First-principles data

IrNi3Ge2Si2 (Pm) (+3% biaxial strain in the (001) plane, other dimensions held) was studied in LDA, where its electronic density of states near the Fermi level (within about 0.2 eV) equals 0.303 states/eV per atom, its E_strained − E_unstrained equals 29.13 meV per atom and its average of the two in-plane principal stresses (tension taken as positive) equals 11.10 GPa.
HfNbSi2 (Pmc21) was studied in revPBE, where its electronic density of states near the Fermi level (within about 0.2 eV) equals 0.466 states/eV per atom.
Ir1 Rh2 Sn1 (I4/mmm) (+3.6% axial strain along [001] at fixed cross-section) was studied in MS2, where its electronic density of states near the Fermi level (within about 0.2 eV) equals 1.140 states/eV per atom and its mean Fermi velocity ⟨vF⟩ equals 2.325 10⁵ m/s.
Within LDA, Ag1 Th2 (I4/mcm) is found to have an electronic density of states near the Fermi level (within about 0.2 eV) of 1.332 states/eV per atom.
1T-TiTe2 (P-3m1) was studied in revPBE, where its electronic density of states near the Fermi level (within about 0.2 eV) equals 0.468 states/eV per atom and its mean Fermi velocity ⟨vF⟩ equals 4.594 10⁵ m/s.
Ag1 Co1 Cu2 (R-3m) was studied in rSCAN, where its electronic density of states near the Fermi level (within about 0.2 eV) equals 0.500 states/eV per atom, its mean Fermi velocity ⟨vF⟩ equals 5.254 10⁵ m/s, its spin polarization P close to the Fermi level equals -47.47 % and its highest spin magnetic moment among all atomic sites equals 1.917 Bohr magnetons.
MgPb (P63/mmc) (on the lattice of PtPb) was studied in r2SCAN, where its electronic density of states near the Fermi level (within about 0.2 eV) equals 0.410 states/eV per atom and its mean Fermi velocity ⟨vF⟩ equals 8.879 10⁵ m/s.
Within AM05, ordered IrNiSi0.5Ge1.5 (Pm) (16 GPa) (remark: doubtful: the k-mesh, or the interpolation on it, may be too coarse) is found to have an electronic density of states near the Fermi level (within about 0.2 eV) of 0.354 states/eV per atom.
Within WC+SOC, WGe2 (I4/mmm) (at 3 GPa) is found to have an electronic density of states near the Fermi level (within about 0.2 eV) of 0.278 states/eV per atom and a mean Fermi velocity ⟨vF⟩ of 4.550 10⁵ m/s.
Hf2 N2 Zr1 (R3m) was studied in PBE (remark: doubtful: the average over energy may be far from the value at the Fermi level itself, and can even change the other way), where its electronic density of states near the Fermi level (within about 0.2 eV) equals 0.386 states/eV per atom.
Within PW91, Ag1 Cd1 (Pm-3m) is found to have an electronic density of states near the Fermi level (within about 0.2 eV) of 0.256 states/eV per atom and a mean Fermi velocity ⟨vF⟩ of 15.55 10⁵ m/s.
Within PBE+D3(BJ), Br2 Cu1 (C2/m) (biaxially strained by -0.8% in the (001) plane) is found to have an electronic density of states near the Fermi level (within about 0.2 eV) of 0.653 states/eV per atom, a mean Fermi velocity ⟨vF⟩ of 3.592 10⁵ m/s, an E_strained − E_unstrained of 0.580 meV per atom and an average of the two in-plane principal stresses (tension taken as positive) of -0.459 GPa.
Fe1 Mn1 Pt2 (P2/m) (using the MnFeCo2 cell parameters) was studied in PBEsol, where its electronic density of states near the Fermi level (within about 0.2 eV) equals 0.969 states/eV per atom, its spin polarization P close to the Fermi level equals -7.24 % and its highest spin magnetic moment among all atomic sites equals 2.324 Bohr magnetons.
Within r2SCAN, WReO6 (P4/mmm) (+1.5% biaxial strain in the (001) plane, other dimensions held) is found to have an electronic density of states near the Fermi level (within about 0.2 eV) of 0.176 states/eV per atom.
Within PBE+D3(BJ), Ag5CuSn2 (Pmm2) (+3% uniaxial strain along [100], other dimensions held) is found to have an electronic density of states near the Fermi level (within about 0.2 eV) of 0.291 states/eV per atom.
Within PBEsol, N3 Ru1 Ta2 (P-6) is found to have an electronic density of states near the Fermi level (within about 0.2 eV) of 0.634 states/eV per atom.
Within LDA, SrHfP2 (R-3m) (at 1.5 GPa) is found to have an electronic density of states near the Fermi level (within about 0.2 eV) of 0.160 states/eV per atom and a mean Fermi velocity ⟨vF⟩ of 6.285 10⁵ m/s.
Within PBE+D3(BJ), Mo1 S2 Se2 Ta1 (P3m1) (biaxially strained by -0.75% in the (0001) plane) is found to have an electronic density of states near the Fermi level (within about 0.2 eV) of 0.434 states/eV per atom, an E_strained − E_unstrained of 1.797 meV per atom and an average of the two in-plane principal stresses (tension taken as positive) of -1.829 GPa.
Ru2CoNi (Fm-3m) (at 6 GPa) was studied in LDA, where its electronic density of states near the Fermi level (within about 0.2 eV) equals 1.545 states/eV per atom, its spin polarization P close to the Fermi level equals -45.83 % and its highest spin magnetic moment among all atomic sites equals 1.114 Bohr magnetons.
Within LDA, NiAl (R-3m) (+1.6% biaxial strain in the (0001) plane, other dimensions held) is found to have an electronic density of states near the Fermi level (within about 0.2 eV) of 0.378 states/eV per atom, a mean Fermi velocity ⟨vF⟩ of 6.602 10⁵ m/s, an E_strained − E_unstrained of 6.862 meV per atom and an average of the two in-plane principal stresses (tension taken as positive) of 5.665 GPa.
Mo1 W2 (Fmmm) was studied in rev-vdW-DF2, where its electronic density of states near the Fermi level (within about 0.2 eV) equals 0.501 states/eV per atom and its mean Fermi velocity ⟨vF⟩ equals 7.826 10⁵ m/s.
Within PBEsol, N2 Ti1 W1 (R-3m) (8 GPa) is found to have an electronic density of states near the Fermi level (within about 0.2 eV) of 0.502 states/eV per atom.
Within PBEsol, Ru2 Ta1 Ti1 (P4/mmm) (biaxially strained by +0.5% in the (001) plane) (remark: doubtful: the average over energy may be far from the value at the Fermi level itself, and can even change the other way) is found to have an electronic density of states near the Fermi level (within about 0.2 eV) of 0.791 states/eV per atom.
Within r2SCAN, Ta2 W3 (C2/m) is found to have an electronic density of states near the Fermi level (within about 0.2 eV) of 0.526 states/eV per atom.